Calculated properties

tetragonal Co2IrO6 (space group P42/mnm), (101) face, O-terminated, with Co, O and O beneath
functional: r2SCAN+U
mean E_surf: 1.71 J m⁻²
tensile surface stress averaged over both faces and all in-plane directions: -1.1 N/m

V4O7 (space group P-1)
functional: r2SCAN+U
E_f: -2.51 eV atom⁻¹
experiment: formation enthalpy -631 kcal/mol, or -2.49 eV/atom (298 K)

orthorhombic MgSiN2 (space group Pna21), Li on Mg's site
functional: r2SCAN with HSE06 band edges
remark: further charges may be stable
zero-phonon line for electron capture in charge state 0: 4.48 eV
relaxation energy for electron capture in charge state 0: 0.81 eV
mean energy of the phonons coupled to electron capture by a center of charge 0: 81 meV
Huang–Rhys factor S (lower bound, electron capture, q = 0): 10.1
classical ΔEb for nonradiative electron capture at charge 0: 4.12 eV
PL peak position for radiative electron capture by the 0 charge state: 3.66 eV

hexagonal Hg (space group P6/mmm), (21-31) face, Hg-terminated, with Hg and Hg beneath
functional: r²SCAN
surface energy per unit area: 0.22 J m⁻²

orthorhombic NbSn2 (space group Fddd), (001) face, Sn-terminated, with Nb beneath
functional: r²SCAN
WF: 4.34 eV

AlSiSe3 (space group P-31m), Sb on Se's site, in the growth that favours it most
functional: r2SCAN+rVV10 with HSE06 band edges
E_f(q = +1, EF = E_VBM): 0.53 eV
E_f(q = 0, EF = E_VBM): 1.65 eV
E_f(q = -1, EF = E_VBM): 3.18 eV

calcite-type GaBO3 (space group R-3c), (10-14) face, O-terminated, with GaBO beneath, from the bulk band edges
functional: HSE
CBM depth below vacuum: 3.09 eV

rhombohedral CrSb3S8 (space group R-3m)
functional: r2SCAN+rVV10
energy of exfoliation: 18.0 meV/Å²
exfoliation energy E_exf: 68 meV per atom
density of states D(EF) of the free-standing layer: 0.29 per eV per atom
monolayer work function: 5.51 eV
monolayer total magnetic moment: 1.95 μB per formula unit

orthorhombic VCoP (space group Pnma), (210) face, P-terminated, with V beneath
functional: r²SCAN
displacement of surface phosphorus atoms away from the middle of the slab: 0.02 angstrom

trigonal Ba3P2S8 (space group P-3m1), (10-10) face, terminated by half a layer of Ba, with 2 S beneath
functional: r2SCAN+rVV10
direction-averaged surface stress (tensile positive): 0.1 N/m

cubic ordered ZnSe0.75S0.25 (space group P-43m), interstitial sulfur diffusion, path: the easiest that leads in all three directions
functional: r2SCAN on a learned potential's paths
3D migration barrier: 0.50 eV

monoclinic RbTi2Br9 (space group P2/c), vanadium dopant on a titanium site, host decomposition products as atomic reservoirs
functional: r2SCAN+rVV10 with HSE06 band edges
formation energy with the Fermi level at midgap: 1.20 eV

baddeleyite-type HfO2, barium-aluminum pair (Ba_Hf–Al_Hf)
functional: PBE0
remark: the host may rearrange around Al_Hf–Ba_Hf(-1); the host may rearrange around Ba_Hf(0)
Eb (> 0 is attractive) for (Al_Hf–Ba_Hf)[-] from Al_Hf[-] + Ba_Hf[0]: 2.06 eV

rhombohedral ordered Mg0.5Cd0.5Te (space group R3m), native cadmium interstitial (Cd_i), in the growth regime where the defect forms most readily
functional: r2SCAN+rVV10 with HSE06 band edges
remark: further charges may be stable
E_f(q = +2, EF = E_VBM): -0.91 eV
E_f(q = +1, EF = E_VBM): 0.65 eV
E_f(q = 0, EF = E_VBM): 2.38 eV

monoclinic Fr4ReN3 (space group C2/c), vacancy on the nitrogen sublattice (V_N), site multiplicity 4, Wyckoff letter e, coordinates 0 0.85 0.25
functional: r2SCAN+rVV10 with HSE06 band edges
remark: The perfect crystal gains by a distortion that a defect or a carrier set off in another calculation, so it is probably unstable at 0 K, and these numbers are for the undistorted form
(2+/+) double donor level above the valence band: 0.14 eV
(2+/+) double donor level below the conduction band: 2.14 eV
(+/0) donor level above the valence band: 1.57 eV
(+/0) donor level below the conduction band: 0.71 eV

kesterite-type Cu2ZnSnS4, Cu_Zn + Zn_Cu antisite pair, charge: 0
functional: r²SCAN
defect formation energy E_form of a closely spaced antisite pair: 0.24 eV